A (10-11)-oriented surface of Ba4TiRu3O12 [R-3m] (outermost layer Ti, subsurface Ba, from the bulk band edges) was studied in DFT-HSE06, where its electron affinity equals 3.26 eV.
Within DFT-HSE06, the (10-14) surface of Y2(SO4)3 [R-3c] (ending in YO2 over O, from the bulk band edges) is found to have an electron affinity of 0.73 eV.
Within DFT-HSE06, a (110)-oriented surface of magnesium heptaboride [Imma] (outermost layer Mg, subsurface 2 B, from the bulk band edges) is found to have an electron affinity of 3.07 eV.
A (001)-oriented surface of Ba2In5P5 [Pnma] (outermost layer P, subsurface In, from the bulk band edges) was studied in r2SCAN+rVV10, where its electron affinity equals 4.03 eV.
Within DFT-HSE06, the (11-26) surface of LiTaF6 [R-3] (ending in F over 2 F, from the bulk band edges) is found to have an electron affinity of 3.47 eV.
Within DFT-HSE06, the (130) surface of LaSi2P6 [Cmc21] (ending in P over P and 3 P, from the bulk band edges) is found to have an electron affinity of 3.79 eV.
Within DFT-HSE06, a (0001)-oriented surface of BaCaAg2As2 [P-3m1] (outermost layer half a plane of Ba, subsurface As, from the bulk band edges) (remark: The ionisation energy lies outside the usual range, so it may be wrong) is found to have an electron affinity of 0.62 eV.
A (0001)-oriented surface of rhombohedral aluminium fluoride (outermost layer half a plane of F, subsurface Al, from the bulk band edges) was studied in DFT-r2SCAN, where its electron affinity equals 4.07 eV.
A (01-11)-oriented surface of Mg2ZnSb2 [P3m1] (outermost layer Sb, subsurface Zn, from the bulk band edges) was studied in DFT-HSE06, where its electron affinity equals 5.05 eV.
Within r2SCAN+U, a (001)-oriented surface of tokyoite (Ba2MnV2O8(OH)) (outermost layer 2 O, subsurface Ba, from the bulk band edges) is found to have an electron affinity of 4.33 eV.
The (100) surface of SrBi2Ta2O9 [Aea2] (ending in half a plane of O over SrBi2Ta2O3, from the bulk band edges) was studied in DFT-HSE06, where its electron affinity equals 4.09 eV. In the lab, SrBi2Ta2O9 (Cmc21) shows an electron affinity of 3.4 eV (film, XPS).
Within DFT-HSE06, a (110)-oriented surface of Na3AlP2 [Ibam] (outermost layer half a plane of Na, subsurface Na, from the bulk band edges) is found to have an electron affinity of 0.55 eV.
Within DFT-HSE06, a (110)-oriented surface of MgSc2O4 [Fd-3m] (outermost layer half a plane of O, subsurface half a plane of Sc, half a plane of O and MgScO2, from the bulk band edges) is found to have an electron affinity of 1.62 eV.
Within DFT-HSE06, a (10-1)-oriented surface of C4H6CdClN3O3S [P-1] (outermost layer O (out of OH), subsurface H (out of HS), S (out of HS), CO2H, H (out of OH) and C, from the bulk band edges) is found to have an electron affinity of 2.26 eV.
Within DFT-r2SCAN, the (102) surface of Cu2InGaS4 [I-4] (ending in S over Cu2InGaS2, from the bulk band edges) is found to have an electron affinity of 4.51 eV.
Within DFT-HSE06, a (110)-oriented surface of weberite-type La3TaO7 [Cmcm] (outermost layer half a plane of O, subsurface O, from the bulk band edges) is found to have an electron affinity of 1.32 eV.
Within DFT-HSE06, a (010)-oriented surface of BaPr2NiO5 [Immm] (outermost layer 2 O, subsurface BaPr2NiO, from the bulk band edges) (remark: 4f levels left out) is found to have an electron affinity of 2.50 eV.
A (100)-oriented surface of LiGaSi2O6 clinopyroxene [C2/c] (outermost layer O, subsurface O and Si, from the bulk band edges) was studied in DFT-HSE06, where its electron affinity equals 3.62 eV.
The (100) surface of pseudocubic Si3P4 [P-43m] (ending in half a plane of Si over 2 P, from the bulk band edges) was studied in DFT-HSE06, where its electron affinity equals 4.52 eV.
Within r2SCAN+rVV10, a (11-20)-oriented surface of CuPt-type InGaAs2 (outermost layer InGaAs2, subsurface InGaAs2, from the bulk band edges) is found to have an electron affinity of 4.78 eV.
Within DFT-r2SCAN, the (10-12) surface of SrBiTaO6 [P-31c] (ending in 2 O over O, from the bulk band edges) is found to have an electron affinity of 5.46 eV.
A (001)-oriented surface of Sr5Zr3F22 [P21212] (outermost layer Sr, subsurface Sr and 2 F, from the bulk band edges) was studied in DFT-r2SCAN, where its electron affinity equals 1.89 eV.
Within DFT-r2SCAN, a (110)-oriented surface of antiperovskite Na3OCl (outermost layer half a plane of Na, subsurface NaOCl, from the bulk band edges) is found to have an electron affinity of 0.39 eV.
The (001) surface of Li2CuO2 [C2/m] (ending in Li over O, from the bulk band edges) was studied in DFT-r2SCAN, where its electron affinity equals 1.68 eV.